Within an independent-particle absorption spectrum (r2SCAN, shifted to HSE06's gap), GaScMnS$_4$ [Pnma] (gap: HSE06, wavelength: 589, thickness: 500) is found to have a calculated blueshift of the optical absorption onset from the electronic band gap of 0.29 eV, a refractive index at a wavelength of 589 nm of 2.64 and a birefringence at a wavelength of 589 nm of 0.120.

Within an independent-particle absorption spectrum (r2SCAN, shifted to HSE06's gap), rubidium auride (RbAu) [Fm$\bar{3}$m] is found to have a calculated blueshift of the optical absorption onset from the electronic band gap of 0.00 eV, a birefringence at a wavelength of 589 nm of 0.000 and a refractive index at a wavelength of 589 nm of 2.36.

Al$_2$Ga$_3$InMg$_4$Li$_2$Te$_{10}$ [P2] (gap: HSE06, wavelength: 589, thickness: 500) was studied in an independent-particle absorption spectrum (r2SCAN+rVV10, shifted to HSE06's gap), where its calculated blueshift of the optical absorption onset from the electronic band gap equals 0.53 eV, its refractive index at a wavelength of 589 nm equals 2.90 and its birefringence at a wavelength of 589 nm equals 0.052.

Cu6Ge2HI7 [P3m1] was studied in an independent-particle absorption spectrum (r2SCAN, shifted to HSE06's gap), where its calculated blueshift of the optical absorption onset from the electronic band gap equals 0.14 eV, its birefringence at a wavelength of 589 nm equals 0.013 and its refractive index at a wavelength of 589 nm equals 2.61.